Within transition-state theory on r2SCAN+rVV10 with PBEsol's prefactor, a single W adatom at a close-packed step of Rh(100) (remark: this method missed its lab check on barriers; the adatom is metastable, as it's lower once it enters or rearranges the surface; the program warned about an electronic state; the slab's magnetism may be an artefact; the prefactor is assumed, and may be tenfold off) is found to have a step-down rate per path via exchange with a step-edge atom at 25 °C of 1e+06 s⁻¹, a step-down rate per path via exchange with a step-edge atom at 100 °C of 2e+07 s⁻¹, a step-down rate per path via exchange with a step-edge atom at 250 °C of 5.6e+08 s⁻¹ and a step-down rate per path via exchange with a step-edge atom at 400 °C of 3.6e+09 s⁻¹.

Within transition-state theory on PBEsol, an isolated Co adatom at the A-type step (square microfacet) of Pd(111) (remark: the same calculation in r2SCAN+rVV10 missed its lab check on barriers; the adatom is metastable, as it's lower once it enters or rearranges the surface; the prefactor is assumed, and may be tenfold off) is found to have a step-down rate per path via exchange with a step-edge atom at 25 °C of 7e+09 s⁻¹, a step-down rate per path via exchange with a step-edge atom at 100 °C of 2.4e+10 s⁻¹ and a step-down rate per path via exchange with a step-edge atom at 250 °C of 9.5e+10 s⁻¹.

Within transition-state theory on PBEsol, an isolated Ti atom adsorbed at the B-type ledge of Pt(111) (triangular microfacet geometry) (remark: the same calculation in r2SCAN+rVV10 missed its lab check on barriers; the adatom is metastable, as it's lower once it enters or rearranges the surface; the prefactor is assumed, and may be tenfold off) is found to have a step-down rate per path via exchange with a step-edge atom at 25 °C of 1.5e+10 s⁻¹, a step-down rate per path via exchange with a step-edge atom at 100 °C of 4.5e+10 s⁻¹ and a step-down rate per path via exchange with a step-edge atom at 250 °C of 1.6e+11 s⁻¹.

an isolated Mn atom adsorbed at the B-type ledge of Ag(111) (triangular microfacet geometry) was studied in transition-state theory on RPBE with r2SCAN+rVV10's prefactor (remark: the same calculation in r2SCAN+rVV10 missed its lab check on barriers; the prefactor is assumed, and may be tenfold off; only a scale, as the barrier is under 3 kT), where its step-down rate per path via exchange with a step-edge atom at 25 °C equals 2.6e+11 s⁻¹, its step-down rate per path via exchange with a step-edge atom at 100 °C equals 3.8e+11 s⁻¹, its step-down rate per path via exchange with a step-edge atom at 250 °C equals 5.8e+11 s⁻¹ and its step-down rate per path via exchange with a step-edge atom at 400 °C equals 7.3e+11 s⁻¹.

a single Mn adatom at a B step (with a triangular microfacet) of Ir(111) was studied in transition-state theory on RPBE with r2SCAN+rVV10's prefactor (remark: the same calculation in r2SCAN+rVV10 missed its lab check on barriers; the prefactor is assumed, and may be tenfold off), where its step-down rate per path via exchange with a step-edge atom at 25 °C equals 0.0015 s⁻¹, its step-down rate per path via exchange with a step-edge atom at 100 °C equals 1.7 s⁻¹, its step-down rate per path via exchange with a step-edge atom at 250 °C equals 5200 s⁻¹ and its step-down rate per path via exchange with a step-edge atom at 400 °C equals 440000 s⁻¹.

Nb/W(110), single adatom at a close-packed step was studied in transition-state theory on RPBE with r2SCAN+rVV10's prefactor (remark: the same calculation in r2SCAN+rVV10 missed its lab check on barriers; the prefactor is assumed, and may be tenfold off), where its step-down rate per path via exchange with a step-edge atom at 25 °C equals 2.2e-11 s⁻¹, its step-down rate per path via exchange with a step-edge atom at 100 °C equals 8.7e-07 s⁻¹, its step-down rate per path via exchange with a step-edge atom at 250 °C equals 0.16 s⁻¹ and its step-down rate per path via exchange with a step-edge atom at 400 °C equals 130 s⁻¹.

Within transition-state theory on r2SCAN+rVV10 with PBEsol's prefactor, an isolated Ni adatom at the A-type step (square microfacet) of Ti(0001) (remark: this method missed its lab check on barriers; the prefactor is assumed, and may be tenfold off) is found to have a step-down rate per path via exchange with a step-edge atom at 25 °C of 1.9e+08 s⁻¹, a step-down rate per path via exchange with a step-edge atom at 100 °C of 1.3e+09 s⁻¹, a step-down rate per path via exchange with a step-edge atom at 250 °C of 1.2e+10 s⁻¹ and a step-down rate per path via exchange with a step-edge atom at 400 °C of 4.1e+10 s⁻¹.

Within transition-state theory on RPBE with PBEsol's prefactor, Ir/Nb(110), single adatom at a close-packed step (remark: the same calculation in r2SCAN+rVV10 missed its lab check on barriers; the adatom is metastable, as it's lower once it enters or rearranges the surface; the slab's magnetism may be an artefact; the prefactor is assumed, and may be tenfold off) is found to have a step-down rate per path via exchange with a step-edge atom at 25 °C of 400 s⁻¹, a step-down rate per path via exchange with a step-edge atom at 100 °C of 32000 s⁻¹, a step-down rate per path via exchange with a step-edge atom at 250 °C of 4.7e+06 s⁻¹ and a step-down rate per path via exchange with a step-edge atom at 400 °C of 7.4e+07 s⁻¹.

Within transition-state theory on RPBE with r2SCAN+rVV10's prefactor, a single Ru adatom at an A step (with a square microfacet) of Au(111) (remark: the same calculation in r2SCAN+rVV10 missed its lab check on barriers; the adatom is metastable, as it's lower once it enters or rearranges the surface; the prefactor is assumed, and may be tenfold off; only a scale, as the barrier is under 3 kT) is found to have a step-down rate per path via exchange with a step-edge atom at 25 °C of 1.9e+12 s⁻¹, a step-down rate per path via exchange with a step-edge atom at 100 °C of 1.9e+12 s⁻¹, a step-down rate per path via exchange with a step-edge atom at 250 °C of 2e+12 s⁻¹ and a step-down rate per path via exchange with a step-edge atom at 400 °C of 2.1e+12 s⁻¹.

an isolated Pt atom adsorbed at the B-type ledge of Hf(0001) (triangular microfacet geometry) was studied in transition-state theory on PBEsol (remark: the same calculation in r2SCAN+rVV10 missed its lab check on barriers; the prefactor is assumed, and may be tenfold off), where its step-down rate per path via exchange with a step-edge atom at 25 °C equals 6.7 s⁻¹, its step-down rate per path via exchange with a step-edge atom at 100 °C equals 1400 s⁻¹, its step-down rate per path via exchange with a step-edge atom at 250 °C equals 580000 s⁻¹ and its step-down rate per path via exchange with a step-edge atom at 400 °C equals 1.7e+07 s⁻¹.

Within transition-state theory on PBEsol with r2SCAN+rVV10's prefactor, an isolated Ag adatom at the A-type step (square microfacet) of Zn(0001) (remark: the same calculation in r2SCAN+rVV10 missed its lab check on barriers; the prefactor is assumed, and may be tenfold off; only a scale, as the barrier is under 3 kT) is found to have a step-down rate per path via exchange with a step-edge atom at 25 °C of 8.3e+11 s⁻¹, a step-down rate per path via exchange with a step-edge atom at 100 °C of 9.2e+11 s⁻¹, a step-down rate per path via exchange with a step-edge atom at 250 °C of 1e+12 s⁻¹ and a step-down rate per path via exchange with a step-edge atom at 400 °C of 1.1e+12 s⁻¹.